We ran r2SCAN on S GB diffusion in fcc Cu (along the Σ7 (321)[-111] symmetric tilt GB) (remark: this method missed its lab check) and found that its migration barrier of the pair of substitutional S and a vacancy on Cu sites (along [-111]) is 0.94 eV and its migration barrier of the pair of substitutional S and a vacancy on Cu sites (along [1-45]) is 0.94 eV.